{"formula": "Al2HfN2", "sg": "R-3m", "xc": "r2SCAN+D3(BJ)", "lowest optical-branch frequency at the BZ center (negative for an imaginary mode) [1/cm]": 187.2}
{"formula": "cubic Nb2MoAu", "sg": "No. 225", "xc": "LDA", "lowest optical-branch frequency at the BZ center (negative for an imaginary mode) [1/cm]": 123.0}
{"formula": "hexagonal TiCuIn", "sg": "No. 194", "xc": "r²SCAN", "lowest optical-branch frequency at the BZ center (negative for an imaginary mode) [1/cm]": 77.42}
{"formula": "B3P2Sb", "sg": "Imm2", "xc": "PBEsol", "lowest optical-branch frequency at the BZ center (negative for an imaginary mode) [1/cm]": 170.9, "lattice thermal conductivity (κxx + κyy + κzz)/3 at 300 K [W/(m K)]": 140.5, "average lattice thermal conductivity of the isotopically pure crystal at 300 K [W/(m K)]": 155.9}
{"formula": "monoclinic Au2CdSnSeTe3", "sg": "No. 8", "xc": "PBEsol", "lowest optical-branch frequency at the BZ center (negative for an imaginary mode) [1/cm]": 11.07}
{"formula": "monoclinic sulfur trioxide", "sg": "No. 14", "xc": "rVV10", "lowest optical-branch frequency at the BZ center (negative for an imaginary mode) [1/cm]": 47.24}
{"formula": "Rh2O3(II)-type gallium oxide", "case": "-1% biaxial strain in the (100) plane", "xc": "PBEsol", "lowest optical-branch frequency at the BZ center (negative for an imaginary mode) [1/cm]": 136.4, "one-third of the trace of the high-frequency dielectric tensor": 4.651, "directionally averaged long-wavelength refractive index": 2.157, "measured": "unstrained Ga2O3 (C2/m): refractive index = 1.92 (at 589 nm); unstrained Ga2O3 (β, C2/m): electronic permittivity = 3.57"}
{"formula": "trigonal PtSi4C4Sn", "sg": "No. 156", "case": "+0.5% biaxial strain in the (11-20) plane", "xc": "r²SCAN", "lowest optical-branch frequency at the BZ center (negative for an imaginary mode) [1/cm]": 53.75}
{"formula": "monoclinic SrPbNb2O8", "sg": "No. 12", "xc": "r²SCAN", "lowest optical-branch frequency at the BZ center (negative for an imaginary mode) [1/cm]": 61.16}
{"formula": "ZrPt2Se6", "sg": "P-3m1", "case": "at 8 GPa", "xc": "GFN1-xTB (tight binding)", "lowest optical-branch frequency at the BZ center (negative for an imaginary mode) [1/cm]": 25.43}
{"formula": "SrYAl4", "sg": "F-43m", "case": "+1% biaxial strain in the (110) plane, other dimensions held", "xc": "r²SCAN", "lowest optical-branch frequency at the BZ center (negative for an imaginary mode) [1/cm]": 137.1}
{"formula": "tetragonal CaB2C2", "sg": "No. 140", "xc": "r²SCAN", "lowest optical-branch frequency at the BZ center (negative for an imaginary mode) [1/cm]": 210.4, "lattice thermal conductivity (κxx + κyy + κzz)/3 at 300 K [W/(m K)]": 35.66, "lattice contribution to the thermal conductivity normal to the c axis at 300 K [W/(m K)]": 45.76, "lattice thermal conductivity in the c direction at 300 K [W/(m K)]": 15.47, "average lattice thermal conductivity of the isotopically pure crystal at 300 K [W/(m K)]": 39.54}